Formula, Space group, System, Method, Result
Rh3Co2Ru3, Pmm2, +1.5% [010]/[001] shear strain, PBEsol, net magnetic moment 0.26 μB/atom
MgK2Cl2Br2, I4/mmm, -, TASK, computed band gap 7.41 eV